DFT-r2SCAN gives the (100) Ag<sub>4</sub>Au<sub>5</sub> surface (I4/mmm, No. 139) (17.3 Å film) an E<sub>vac</sub> − E<sub>F</sub> of 4.7 eV. HISS predicts that the (001) TiKPSe<sub>5</sub> surface (C2/m, No. 12) (13.1 Å film) has an ionisation energy of 6.4 eV. PBEsol+U gives the (10-10) CrAg<sub>2</sub>O<sub>2</sub> surface (P-3m1, No. 164) (5.0 Å film) (remark: doubtful: it includes the strain energy of another functional's geometry) a surface energy per unit area of 1.2 J/m². DFT-r2SCAN gives Zr<sub>2</sub>HfC<sub>2</sub>N (P3m1, No. 156) a density of states within about 0.4 eV of the Fermi energy of 0.163 states/eV per atom. DFT-HSE06 gives AlIn<sub>5</sub> (Fmmm, No. 69) a density of states within about 0.4 eV of the Fermi energy of 0.413 states/eV per atom. DFT-PBEsol gives Sn substituting for In in InGaSb2 (Pmc21) (1 in 8) (remark: doubtful) a substitution energy of 0.5 eV. DFT-PBEsol predicts that Pt<sub>2</sub>Ir<sub>2</sub>La<sub>2</sub>P<sub>3</sub> (I-4m2, No. 119) has a lowest ω<sub>opt</sub>(Γ) (< 0 if imaginary) of 73.68 cm⁻¹. DFT-HSE06 predicts that a (001) film of Cu<sub>4</sub>MgP<sub>2</sub> (about 9 Å thick (on the ordered crystal's own axes), with Ca for the outermost Mg) has an E<sub>vac</sub> − E<sub>F</sub> of 4.3 eV. DFT-r2SCAN predicts that a vanadium-on-Mo substitution in MoScCa<sub>2</sub>O<sub>6</sub> (C2/m, No. 12) (1 in 4) has a unit-cell parameter a of 9.489 Å, a b of 5.566 Å, a unit-cell parameter c of 5.546 Å, an avg. dopant–NN distance (6 neighbors) of 1.942 Å and a volumetric strain based on volume per atom of -1.316 %. DFT-r2SCAN gives the (11-20) Cs<sub>2</sub>SiH<sub>6</sub> surface (P-3m1, No. 164) (8.6 Å film) an ionisation energy of 3.9 eV. DFT-PBEsol predicts that the (10-10) Fe<sub>3</sub>Cr<sub>3</sub>GeAs<sub>2</sub> surface (P-62m, No. 189) (5.1 Å film) (remark: doubtful) has a surface energy per unit area of 2.1 J/m². DFT-r2SCAN predicts that neutral H at an interstitial site (H<sub>i</sub>) in Ga<sub>3</sub>FeMg<sub>2</sub> (P6<sub>3</sub>/mmc, No. 194) (36-atom cell, from the pure elements) has a formation energy of 0.3 eV.